Simulation summary

orthorhombic Ti2MoGe6 [C222, No. 21] by WC (remark: doubtful: it includes the strain energy of another functional's geometry) → formation energy -0.42 eV/atom
rhombohedral Ca2BO3F [R-3c, No. 167] by DFT (PBEsol) → Hill-averaged shear modulus GH 8.28 GPa, Hill-averaged Young's modulus 23.66 GPa, elastic tensor component C11 80.15 GPa, elastic tensor component C12 43.11 GPa, elastic tensor component C13 44.68 GPa
tetragonal MnAu5Al [P4/mmm, No. 123] by DFT (PBEsol) → average volume per atom 17.2 Å³ per atom
tetragonal ZrPd2Co [P4/mmm, No. 123] by MACE-MPA-0 (machine-learned potential) → formation energy -0.51 eV/atom